DFT results

Compound; Space group; Method; Density of states within about 0.2 eV of the Fermi energy [states/eV per atom]
rhombohedral C3Mo2Ti2; R-3m; hybrid DFT (HSE06); 0.442